GeBiSbTe4 (C2/m, #12), sheet, 1 layer by LDA → conduction-band effective mass 0.09 m0
BeMn$_3$Se$_4$ (P-43m, #215) by SevenNet-l3i5 (machine-learned potential) (remark: not the ground state) → G$_{Hill}$ 14.65 GPa, E$_{Hill}$ 40.90 GPa, highest Γ-point phonon frequency of the simulation cell 399.6 1/cm, energy of mixing ΔE$_{mix}$ (reference states: BeSe and MnSe, both in space group F-43m) 6.532 meV/atom, polycrystalline Poisson's ratio ν (Hill average) 0.396, longitudinal sound velocity v$_l$ (polycrystalline) 4.469 km/s
Sc3Si5 (P31m), neutral Si vacancy (3-fold site), 24-atom cell, Sc-rich by rMS-RPBEl (remark: doubtful: it includes the strain energy of another functional's geometry) → formation energy E$_f$ -0.15 eV
AlNiRhY$_2$ (Imm2, #44) by r2SCAN+rVV10 → density of states within about 0.2 eV of the Fermi energy 0.711 states/eV per atom